Simulation summary

gaseous Bi(SiH3), name: (silyl)bismuth by ωB97M-V//ωB97X-D3(BJ) => proportion of Bi 6p character in the extra electron's orbital in the optimised anion structure 92 %, proportion of H 1s character in the extra electron's orbital in the optimised anion structure 4 %, RMS radius of the excess-electron orbital in the relaxed anion 2.1 Å